First-principles data

PBE predicts that SnB2O3F2 [P31m] has a formation energy from the elements of -2.3 eV atom⁻¹. r2SCAN+D4 gives AlOBr [Pmmn] a crystallographic density D_x of 4.12 g/cc and a decomposition energy ΔE_d (compound minus competing phases) of 53 meV atom⁻¹.